Calculated properties

1. ZnInGaO4 (indium gallium zinc oxide) (R3m, #160), Li replacing Ga (Li_Ga), orientationally averaged, ordered configuration, 1×10²⁰ cm⁻³ defects in the -2 charge state, without scattering by free carriers: PBEsol (partly with r²SCAN force constants) + T-matrix and Boltzmann transport (remark: the same calculation in r2SCAN missed its lab check on dopants that give free carriers; the real, disordered material conducts heat much less well) lattice thermal conductivity at 300 K (with only the defect's mass change) 22.5 W/(m K)
2. α-alumina (R-3c, #167), In replacing Al (In_Al), isotropic average, with 1e20 neutral defects per cm³: HSE06 (partly with r²SCAN force constants) + T-matrix and Boltzmann transport (remark: the same calculation in r2SCAN missed its lab check) lattice thermal conductivity at 300 K (free paths limited by boundaries to 20 nm) 10.9 W/(m K), lattice thermal conductivity at 300 K (free paths limited by boundaries to 100 nm) 16.5 W/(m K), lattice thermal conductivity at 300 K (free paths limited by boundaries to 1000 nm) 23.3 W/(m K)